compound  symmetry  system  functional  remark  result
ScAsTe  P4/nmm, No. 129  -  PET-MAD-S 1.6 (machine-learned potential)  -  volume 22 Å³ per atom
ordered W<sub>0.5</sub>Mo<sub>0.5</sub>S<sub>2</sub>  -  neutral sulfur-on-molybdenum antisite defect in a sheet, 24-atom simulation cell, with respect to the elemental phases  LDA  doubtful: it includes the strain energy of another functional's geometry  defect formation enthalpy ΔH<sub>f</sub> 5.9 eV
Sc<sub>2</sub>NbPt<sub>9</sub>  P4/mmm, No. 123  iridium replacing platinum (site 2 of 4), 1 in every 18 substituted  rev-vdW-DF2  doubtful: it includes the strain energy of another functional's geometry  substitution energy E<sub>sub</sub> 0.8 eV
InBiTe  Pnma, No. 62  -  r²SCAN+D4  -  formation enthalpy -0.3 eV/atom